crystal & case & functional & remark & adsorbate binding energy E$_{b}$ (more negative = stronger binding) [eV] \\
\hline
Zr(NMe2)4 adsorbed on bare α-Al2O3(0001) & coverage 0.73 per nm², intact & RPBE-D3//r2SCAN+rVV10 & not checked against measurements & -5.70 \\
SiMe2(NMe2)2 adsorbed on bare β-Ga2O3(010) & coverage 0.73 per nm², intact & RPBE-D3//r2SCAN+rVV10 & not checked against measurements; the surface is metastable, as it has a lower form; at best metastable, as a reacted form is lower in r2SCAN+rVV10 & -2.12 \\